We ran optB88-vdW//rev-vdW-DF2 on the reaction cod* + O* → cyclo[CCH2CH2CHCHCH2CH2CH]* + OH* on Ru(0001) (cod: 1,5-cyclooctadiene) (remark: not checked against measurements) and found that its reaction energy for separately adsorbed reactants and products is 0.32 eV.